DFT results

Task: estimate the r2SCAN result for Mg3Pd (#194).
Answer: theoretical band gap 0.0 eV

Q: What does r2SCAN give for RbYCdSe3 (Cmcm)?
A: The density is 4.76 g/cm³, the energy above competing phases is 24 meV/atom and the cohesive energy is 3.84 eV/atom.

Q: What does r2SCAN give for BaNiSn3 (#107)?
A: The density is 7.16 g/cm³, the energy above competing phases is 12 meV/atom, the cohesive energy is 3.75 eV/atom and the states at Fermi level is 0.35 per eV per atom.

Task: estimate the r2SCAN, with a core hole result for LaNiP (#194) (element: Ni).
Answer: mean Ni 2p3/2 binding energy with a core hole 852.47 eV and range of the Ni 2p3/2 binding energies over the sites 0.00 eV